DFT results

ScZrTaV in #25 by PBEsol => lowest optical phonon at the zone centre (negative if imaginary) 100.9 cm⁻¹
K<sub>2</sub>Br<sub>3</sub> in #167 by r2SCAN => volume 35.8 Å³/atom
Ag<sub>2</sub>InScO<sub>4</sub> in #164, ε<sub>biax</sub> = +2% in the (0001) plane, all other strains zero by HSEsol => calculated band gap 2.08 eV
ordered Ge<sub>0.125</sub>Si<sub>0.875</sub>C in #156 by PBE0@PBE => calculated band gap 3.55 eV
Zn<sub>6</sub>STe<sub>5</sub> in #8 by Stillinger-Weber (force field) => volume 26.8 Å³/atom
AuCu2I3 in P3m1 by PBEsol => mean electron effective mass 0.10 m_e
InAuO in Cmme by SevenNet-l3i5 (machine-learned potential) (remark: doubtful: it relaxed to a cell whose proportions differ from the given one's by over 8%) => volume 19.2 Å³/atom
Zr<sub>3</sub>Nb<sub>2</sub>O<sub>10</sub> in #12, uniaxial [100] strain of -1.6% by MACE-MPA-0 (machine-learned potential) => volume 11.0 Å³/atom